Computed values

When the gas-phase dissociative electron attachment e⁻ + MoO2Et → Mo(O)Et⁻ + O is calculated with r2SCAN-D4//ωB97X-D3(BJ) (remark: not checked against measurements; a ground state's spin is unsure), the thermochemical threshold energy at 0 K is 6.21 eV. When the gas-phase electron-impact dissociative ionization GeH$_{2}$I + e⁻ → H⁺ + GeHI + 2e⁻ is calculated with ωB97M-V//ωB97X-D3(BJ) (remark: not checked against measurements), the thermochemical threshold energy at 0 K is 15.35 eV. When the gas-phase dissociative ionization e⁻ + i-C3F7 → CF3CCF3 + F⁺ + 2 e⁻ (parent molecule: heptafluoroisopropyl radical) is calculated with PBE0-D3(BJ)//ωB97X-D3(BJ) (remark: not checked against measurements), the thermochemical threshold energy at 0 K is 22.50 eV. We ran PBE0-D3(BJ)//ωB97X-D3(BJ) on the gas-phase dissociative ionization e⁻ + CClI2 → CClI⁺ + I + 2 e⁻ (remark: not checked against measurements) and found that its thermochemical threshold energy at 0 K is 10.41 eV. When the electron-impact fragmentation of InBr$_{3}$(C$_{2}$H$_{4}$) gas into the cation InBr$_{2}$(C$_{2}$H$_{4}$)⁺ and the atomic anion Br⁻ is calculated with B2GP-PLYP-D3(BJ)//ωB97X-D3(BJ) (remark: not checked against measurements), the thermochemical threshold energy at 0 K is 7.11 eV. We ran ωB97M-V//ωB97X-D3(BJ) on the gas-phase dissociative ionization e⁻ + SnCl4(NHMe2) → SnCl3(NHMe2) + Cl⁺ + 2 e⁻ (remark: not checked against measurements) and found that its thermochemical threshold energy at 0 K is 16.37 eV. We ran B2GP-PLYP-D3(BJ)//ωB97X-D3(BJ) on the gas-phase dissociative ionization e⁻ + GaCl2(PH3) → GaCl2⁺ + PH3 + 2 e⁻ (remark: not checked against measurements) and found that its thermochemical threshold energy at 0 K is 8.61 eV. We ran PBE0-D3(BJ)//ωB97X-D3(BJ) on the gas-phase dissociative ionization e⁻ + OsOCl → OsO + Cl⁺ + 2 e⁻ (remark: not checked against measurements; a ground state's spin is unsure; lacks the spin-orbit correction) and found that its thermochemical threshold energy at 0 K is 17.44 eV. We ran PBE0-D3(BJ)//ωB97X-D3(BJ) on the gas-phase ion-pair formation e⁻ + BiF4 → BiF3⁺ + F⁻ + e⁻ (remark: not checked against measurements) and found that its thermochemical threshold energy at 0 K is 10.14 eV. We ran PBE0-D3(BJ)//ωB97X-D3(BJ) on electron-induced heterolytic cleavage of gas-phase Sb(OH) into the Sb cation and the OH anion (remark: not checked against measurements; an atom's spin-orbit lowering may be too small) and found that its thermochemical threshold energy at 0 K is 10.15 eV. When the gas-phase dissociative electron attachment e⁻ + Ir(acac)3 → Ir(acac)2 + acac⁻ (acac: acetylacetonato) is calculated with PBE0-D3(BJ)//ωB97X-D3(BJ) (remark: not checked against measurements), the thermochemical threshold energy at 0 K is 0.59 eV. When the gas-phase ion-pair formation e⁻ + ScH2(OH) → ScH2⁺ + OH⁻ + e⁻ is calculated with PBE0-D3(BJ)//ωB97X-D3(BJ) (remark: not checked against measurements; a ground state's spin is unsure), the thermochemical threshold energy at 0 K is 10.60 eV. We ran ωB97M-V//ωB97X-D3(BJ) on the gas-phase ion-pair formation e⁻ + Zn(allyl)2 → Zn(allyl)⁺ + allyl⁻ + e⁻ (remark: not checked against measurements) and found that its thermochemical threshold energy at 0 K is 8.87 eV. We ran ωB97M-V//ωB97X-D3(BJ) on e + WO$_{2}$S → O + WOS+ + 2e (dissociative ionization, gas phase) (remark: not checked against measurements) and found that its thermochemical threshold energy at 0 K is 14.63 eV. When NH$_{2}$⁻ formation from SiH$_{3}$(NH$_{2}$) by gas-phase DEA with loss of neutral SiH$_{3}$ is calculated with CCSD(T)//ωB97X-D3(BJ) (remark: not checked against measurements), the thermochemical threshold energy at 0 K is 3.61 eV. When the electron-impact fragmentation of InH$_{2}$Br gas into the cation InH$_{2}$⁺ and the atomic anion Br⁻ is calculated with r2SCAN-D4//ωB97X-D3(BJ) (remark: not checked against measurements), the thermochemical threshold energy at 0 K is 7.15 eV. When the gas-phase dissociative electron attachment e⁻ + ZnCpMe → ZnCp + CH3⁻ is calculated with r2SCAN-D4//ωB97X-D3(BJ) (remark: not checked against measurements), the thermochemical threshold energy at 0 K is 2.98 eV. When the loss of F⁻ from AsOF on gas-phase electron attachment to leave neutral AsO is calculated with CCSD(T)//ωB97X-D3(BJ) (remark: not checked against measurements), the thermochemical threshold energy at 0 K is 1.50 eV. We ran PBE0-D3(BJ)//ωB97X-D3(BJ) on the gas-phase ion-pair formation e⁻ + nBuOH → CH3CH2CH2CHOH⁺ + H⁻ + e⁻ (parent molecule: 1-butanol) (remark: not checked against measurements) and found that its thermochemical threshold energy at 0 K is 9.72 eV. We ran r2SCAN-D4//ωB97X-D3(BJ) on the gas-phase dissociative electron attachment e⁻ + Ru(allyl)(cod) → Ru(cod)⁻ + allyl (cod: 1,5-cyclooctadiene) (remark: not checked against measurements) and found that its thermochemical threshold energy at 0 K is 2.56 eV. When the gas-phase dissociative electron attachment e⁻ + Ru(allyl)(cod) → Ru(cod) + allyl⁻ (cod: 1,5-cyclooctadiene) is calculated with B2GP-PLYP-D3(BJ)//ωB97X-D3(BJ) (remark: not checked against measurements), the thermochemical threshold energy at 0 K is 2.30 eV. When the gas-phase dissociative ionization e⁻ + [AlMe2Cl]2 → AlMe2Cl⁺ + AlMe2Cl + 2 e⁻ is calculated with CCSD(T)//ωB97X-D3(BJ) (remark: not checked against measurements), the thermochemical threshold energy at 0 K is 10.87 eV. When the gas-phase dissociative electron attachment e⁻ + AsH2(SiMe3) → AsH(SiMe3)⁻ + H is calculated with B2GP-PLYP-D3(BJ)//ωB97X-D3(BJ) (remark: not checked against measurements), the thermochemical threshold energy at 0 K is 1.52 eV. We ran B2GP-PLYP-D3(BJ)//ωB97X-D3(BJ) on the gas-phase dissociative ionization e⁻ + GeCl2(NEt2) → GeCl(NEt2)⁺ + Cl + 2 e⁻ (remark: not checked against measurements) and found that its thermochemical threshold energy at 0 K is 10.15 eV.